Task: estimate the r2SCAN+rVV10 shifted to the HSE06 gap result for Na₃ScPu₂Se₆ [C2/m, No. 12].
Answer: calculated E_onset − E_g 0.88 eV, optical absorption edge at 10 μm⁻¹ (direct transitions only) 3.41 eV and theoretical maximum power conversion efficiency of a 0.5 μm thick solar cell from direct absorption 4.9 %